Calculated properties

Calculations on Cu solute at the (10-12)[1-210] symmetrical tilt grain boundary in hcp Ru (substituting for Ru 1.3 Å from the boundary plane, one solute atom per 0.69 nm²) with r2SCAN (remark: this method missed its lab check) yield a segregation energy from a substitutional site in bulk Ru (negative if bound) of -0.28 eV.

With r2SCAN, we obtain for tantalum at the coincidence-lattice interface of ruthenium (0001) with the nitrogen-terminated (111) face of TiN (substituting for Ru 0.8 Å from the interface plane, one solute atom per 1.01 nm², matched at 16:13 surface cells, rotated by 13.9°, TiN strained by 0.3% and 0.3%) (remark: not checked against measurements; an idealized interface, with no sites tried inside the TiN) a segregation energy from a substitutional site in bulk Ru (negative if bound) of -1.79 eV.